Computed values

Task: estimate the optB86b-vdW result for an antiparallel bilayer of WSi2N4 in AbBcBbA AcCbCcA stacking (sites lettered from the bottom, anions in capitals) (remark: not checked against measurements; sensitive to the choice of valence shells).
Answer: energy relative to AbBcBbA BaAcAaB stacking 75.76 meV per unit cell and distance from the top atomic plane of the lower layer to the bottom atomic plane of the upper layer 3.451 Å

Task: estimate the HSE06-D3(BJ) on r2SCAN+rVV10 geometries result for an antiparallel bilayer of MoSi2N4 in AbBcBbA AcCbCcA stacking (sites lettered from the bottom, anions in capitals) (remark: not checked against measurements; sensitive to the layer spacing, which this method didn't relax).
Answer: energy relative to AbBcBbA BaAcAaB stacking 111.73 meV per unit cell